{"formula": "Zr₂Mg₃Cs₂S₈", "sg": "P1̄", "xc": "MACE-MPA-0+D3(BJ) (machine-learned potential)", "heat of formation [eV atom⁻¹]": -1.52}
{"formula": "Ca6Te2Se3", "sg": "C2/m", "xc": "HSE", "heat of formation [eV atom⁻¹]": -1.81}
{"formula": "Mg2GeO4", "sg": "Fd-3m", "xc": "GGA-PBEsol", "heat of formation [eV atom⁻¹]": -2.40}
{"formula": "Rh₉V₂Hf", "sg": "P3̄m1", "xc": "RPA@r2SCAN", "heat of formation [eV atom⁻¹]": -0.52}
{"formula": "BaCaGa", "sg": "I4mm", "xc": "r²SCAN", "heat of formation [eV atom⁻¹]": -0.32}
{"formula": "Ga₂CuRh₄Cr", "sg": "P4/mmm", "xc": "GGA-PBEsol", "heat of formation [eV atom⁻¹]": -0.41}
{"formula": "SnRh₆Sb", "sg": "Fm3̄m", "xc": "HSE", "remark": "doubtful: it includes the strain energy of another functional's geometry", "heat of formation [eV atom⁻¹]": -0.43}
{"formula": "Cd₃La₂Ca", "sg": "P4/mmm", "xc": "BEEF-vdW", "heat of formation [eV atom⁻¹]": -0.35}
{"formula": "SnSb₄Se₇", "sg": "P3̄m1", "xc": "r2SCAN+rVV10", "heat of formation [eV atom⁻¹]": -0.30}
{"formula": "ReTi₂B₂", "sg": "P4/mbm", "xc": "BEEF-vdW", "heat of formation [eV atom⁻¹]": -0.83}
{"formula": "Sn₆S₅Se", "sg": "P3̄m1", "xc": "HSE", "heat of formation [eV atom⁻¹]": -0.36}
{"formula": "KNaS", "sg": "P4/nmm", "xc": "PET-OMAD-S (machine-learned potential)", "heat of formation [eV atom⁻¹]": -0.89}
{"formula": "Sn₂TlPtBa", "sg": "Imm2", "xc": "r²SCAN", "heat of formation [eV atom⁻¹]": -0.63}
{"formula": "Ag2CdSnSe2S2", "sg": "Pm", "xc": "r2SCAN+rVV10", "heat of formation [eV atom⁻¹]": -0.37}
{"formula": "Ba₄Ge₂SeS₇", "sg": "P1", "xc": "r²SCAN", "heat of formation [eV atom⁻¹]": -1.71}
{"formula": "Ba₂H₂O₂ClBr", "sg": "P3m1", "xc": "GGA-PBEsol", "heat of formation [eV atom⁻¹]": -2.14}